Calculated properties

PBEsol ΔSCF on HSE06 geometries gives a Ga atom (bonded to 2 O at 1.83 to 2.06 Å and 2 N at 1.90 Å; 2.0 Å from the defect's centre; 0.8 Å into the GaN from the interface at the Ga face (0001) of GaN) at an N vacancy (charge +3; 1.3 Å into the GaN from the interface at the Ga face (0001) of GaN) in a stack of SiO2 on the polar faces of GaN (remark: atoms' shifts narrowly missed their lab check; one small model of the interface; includes a wider rearrangement of the stack; atoms move off their sites) a final-state (screening) part of the Ga 2p shift (relative to the mean line inside the GaN without the defect) of 0.31 eV.